1. Al2Pt4Gd3Ge2 (Cmcm, no. 63): PBE+U formation energy from the elements -0.9 eV per atom
2. MoTiWS6, 2D sheet: optB86b-vdW calculated VBM–CBM gap 0.3 eV